amorphous InGaZnO4 cooled from the melt at 270 K/ps, O atom (bonded to 2 In, 1 Ga and 1 Zn; 3.56 Å from the defect) at interstitial H (charge -1; as H on metal; nearest metals Ga at 1.7 Å, Ga at 1.8 Å, Ga at 2.5 Å, In at 2.8 Å and Ga at 3.2 Å) by HSE06 on r2SCAN geometries (remark: such values missed their lab check; a learned potential made the glass; usually not the lowest form at this charge; includes a lasting rearrangement of the glass) → nuclear quadrupole coupling constant C_Q of ¹⁷O -3.42 MHz
non-crystalline In–Ga–Zn oxide with [In]:[Ga]:[Zn] = 5:1:3, O atom (bonded to 2 In, 1 Ga and 1 Zn; 3.22 Å from the defect) at interstitial H (charge -1; as H on metal; nearest metals Zn at 1.7 Å, In at 2.0 Å, In at 3.0 Å, Zn at 3.1 Å and In at 3.5 Å) by HSE06 on r2SCAN geometries (remark: such values missed their lab check; a learned potential made the glass; usually not the lowest form at this charge) → nuclear quadrupole coupling constant C_Q of ¹⁷O 2.11 MHz
amorphous In-Ga-Zn oxide (In:Ga:Zn = 2:1:3), O atom (bonded to 3 In and 1 Zn; 2.79 Å from the defect) at an O vacancy holding two H (charge 0; as two H on metals; the missing O was bonded to 1 In and 2 Zn; nearest metals Zn at 2.2 Å, In at 2.2 Å, Zn at 2.4 Å, In at 2.9 Å and Zn at 3.2 Å) by HSE06 on r2SCAN geometries (remark: such values missed their lab check; a learned potential made the glass) → nuclear quadrupole coupling constant C_Q of ¹⁷O 3.20 MHz
amorphous oxide of In and Ga in the atomic ratio 1:2, O atom (bonded to 2 In and 1 Ga; 2.50 Å from the defect) at an O vacancy holding one H (charge -1; as H on metal; the missing O was bonded to 2 In and 1 Ga; nearest metals Ga at 1.5 Å, In at 2.0 Å, In at 2.4 Å, Ga at 3.0 Å and Ga at 3.4 Å) by LAK on r2SCAN geometries (remark: such values missed their lab check; a learned potential made the glass; metals trap two of the electrons, and in HSE06 such forms are almost never as stable as charge +1) → nuclear quadrupole coupling constant C_Q of ¹⁷O 5.71 MHz
non-crystalline In–Ga–Zn oxide with [In]:[Ga]:[Zn] = 1:2:1, O atom (bonded to 2 In and 2 Ga at 1.98 to 2.26 Å), defect-free quenched configuration #1 by r²SCAN (remark: such values missed their lab check; a learned potential made the glass) → nuclear quadrupole coupling constant C_Q of ¹⁷O -2.49 MHz, η (EFG) 0.30
amorphous oxide of In and Zn in the atomic ratio 1:2, O atom (bonded to 1 In and 3 Zn at 1.91 to 2.21 Å), defect-free quenched configuration #2 by LAK on r2SCAN geometries (remark: such values missed their lab check; a learned potential made the glass) → nuclear quadrupole coupling constant C_Q of ¹⁷O 4.57 MHz
amorphous oxide of In and Zn in the atomic ratio 2:1, O atom (bonded to 2 In and 2 Zn at 2.00 to 2.19 Å), defect-free quenched configuration #1 by r²SCAN (remark: such values missed their lab check; a learned potential made the glass) → nuclear quadrupole coupling constant C_Q of ¹⁷O -2.70 MHz, η (EFG) 0.56
non-crystalline In–Ga–Zn oxide with [In]:[Ga]:[Zn] = 1:1:4, O atom (bonded to 1 Ga and 2 Zn; 3.06 Å from the defect) at an O vacancy holding one H (charge -1; as H on metal; the missing O was bonded to 4 Zn; nearest metals Zn at 1.5 Å, Zn at 1.7 Å, In at 2.1 Å, Zn at 2.7 Å and Zn at 3.3 Å) by r²SCAN (remark: such values missed their lab check; a learned potential made the glass; it may ionize in a larger cell; metals trap two of the electrons, and in HSE06 such forms are almost never as stable as charge +1) → nuclear quadrupole coupling constant C_Q of ¹⁷O 5.07 MHz, η (EFG) 0.47
amorphous In-Ga-Zn oxide (In:Ga:Zn = 4:2:3), O atom (bonded to 2 In and 2 Zn; to 3 In without the defect; 2.44 Å from the defect) at an O vacancy holding two H (charge 0; as two H on metals; the missing O was bonded to 4 In; nearest metals In at 2.1 Å, In at 2.2 Å, In at 2.6 Å, In at 2.6 Å and In at 3.3 Å) by HSE06 on r2SCAN geometries (remark: such values missed their lab check; a learned potential made the glass) → nuclear quadrupole coupling constant C_Q of ¹⁷O 2.08 MHz
amorphous In-Zn oxide (In:Zn = 1:1), O atom (bonded to 4 In; 3.01 Å from the defect) at an O vacancy holding one H (charge -1; as H on metal; the missing O was bonded to 3 In and 1 Zn; nearest metals In at 1.7 Å, In at 2.3 Å, In at 2.5 Å, In at 2.5 Å and Zn at 3.5 Å) by r²SCAN (remark: such values missed their lab check; a learned potential made the glass; it may ionize in a larger cell; metals trap two of the electrons, and in HSE06 such forms are almost never as stable as charge +1) → nuclear quadrupole coupling constant C_Q of ¹⁷O 1.71 MHz, η (EFG) 0.64
non-crystalline In–Ga–Zn oxide with [In]:[Ga]:[Zn] = 1:1:2, O atom (bonded to 4 Zn; 3.44 Å from the defect) at interstitial H (charge -1; as H on metal; nearest metals Zn at 1.6 Å, Zn at 1.9 Å, Zn at 2.6 Å, Ga at 2.8 Å and Zn at 3.2 Å) by r²SCAN (remark: such values missed their lab check; a learned potential made the glass; usually not the lowest form at this charge) → nuclear quadrupole coupling constant C_Q of ¹⁷O -2.32 MHz, η (EFG) 0.27
non-crystalline In–Ga–Zn oxide with [In]:[Ga]:[Zn] = 2:1:2, O atom (neighbours Ga at 1.79 Å (which has 4 O), In at 2.09 Å (5 O), In at 2.13 Å (5 O); 2.31 Å from the defect) at an O vacancy holding one H (charge +1; as H on metal; the missing O was bonded to 2 In, 1 Ga and 1 Zn; nearest metals Zn at 1.9 Å, In at 2.2 Å, Ga at 2.4 Å, In at 2.6 Å and Zn at 3.1 Å) by LAK on r2SCAN geometries (remark: such values missed their lab check; a learned potential made the glass) → nuclear quadrupole coupling constant C_Q of ¹⁷O 4.52 MHz, η (EFG) 0.50
amorphous oxide of Ga and Zn in the atomic ratio 2:1, O atom (bonded to 2 Ga and 1 Zn at 1.83 to 1.98 Å) (the higher in coupling of 2 such), defect-free quenched configuration #2 by r2SCAN with semicore states (remark: such values missed their lab check; a learned potential made the glass) → nuclear quadrupole coupling constant C_Q of ¹⁷O 5.44 MHz
amorphous oxide of In and Zn in the atomic ratio 1:3, O atom (bonded to 1 In and 3 Zn; 3.94 Å from the defect) at an O vacancy (charge 0; the missing O was bonded to 1 In and 3 Zn; nearest metals Zn at 1.7 Å, Zn at 1.9 Å, In at 2.2 Å, Zn at 2.4 Å and Zn at 3.1 Å) by LAK on r2SCAN geometries (remark: such values missed their lab check; a learned potential made the glass; it may ionize in a larger cell) → nuclear quadrupole coupling constant C_Q of ¹⁷O 1.42 MHz
amorphous form of Ga2O3, O atom (bonded to 3 Ga; 3.43 Å from the defect) at an O vacancy (charge +2; the missing O was bonded to 2 Ga; nearest metals Ga at 2.4 Å, Ga at 2.7 Å, Ga at 3.0 Å, Ga at 3.3 Å and Ga at 3.5 Å) by HSE06 on r2SCAN geometries (remark: such values missed their lab check; a learned potential made the glass) → nuclear quadrupole coupling constant C_Q of ¹⁷O 6.35 MHz
amorphous In-Ga-Zn oxide (In:Ga:Zn = 1:3:2), O atom (bonded to 1 In and 2 Ga; 3.15 Å from the defect) at an O vacancy holding two H (charge +2; as one H on metal and a hydroxyl; the missing O was bonded to 2 In and 1 Ga; nearest metals Ga at 1.9 Å, In at 2.1 Å, In at 2.2 Å, Ga at 3.2 Å and Ga at 3.2 Å) by LAK on r2SCAN geometries (remark: such values missed their lab check; a learned potential made the glass) → nuclear quadrupole coupling constant C_Q of ¹⁷O 5.18 MHz